Ti2Al5 [P-1, #2], neutral aluminum vacancy (site 1 of 3), supercell size: 28 atoms, chemical potential limit: Al-rich | rev-vdW-DF2 (remark: doubtful: it includes the strain energy of another functional's geometry) | E_form: 1.61 eV
MgBeSn2P4 [I-4, #82] | GGA-PBEsol (remark: doubtful) | relative permittivity εr (electronic contribution, averaged over directions): 10.68 | mean long-wavelength refractive index: 3.268